| compound | space group | theory | lowest optical phonon frequency at Γ (imaginary shown as negative) [cm^-1] |
|---|---|---|---|
| chromium cobalt germanide Cr2CoGe | P4/mmm | MACE-MPA-0 (machine-learned potential) | 72.46 |